Calculated properties

TiCoGa2, (001) thin film, approximately 9 Å thick, indexed in the unit cell of the ordered structure
functional: LDA
electronic density of states near the Fermi level (within about 0.2 eV): 0.489 states/eV per atom

TiWCu, (100) thin film, thickness ≈ 8 Å, indices referred to the ordered cell, Ni substituted for the outermost Cu
functional: HSE06
electronic density of states near the Fermi level (within about 0.2 eV): 0.485 states/eV per atom